DFT results

orthorhombic AtNZr in #59 | rev-vdW-DF2 | volume 25.4 Å3/atom